First-principles data

Compound & Symmetry & Case & Theory & Remark & Highest Γ-point phonon frequency [cm-1] \\
\hline
ZnAl & R-3m & - & PET-MAD-S 1.6 (machine-learned potential) & without LO-TO splitting & 290 \\
AsBInP & #25 & - & PBEsol & without LO-TO splitting & 602 \\
AsClInSc & #160 & under 8 GPa & rev-vdW-DF2 & without LO-TO splitting & 407 \\
delta-H$_{2}$Ti & #225 & - & PBEsol & without LO-TO splitting & 1311 \\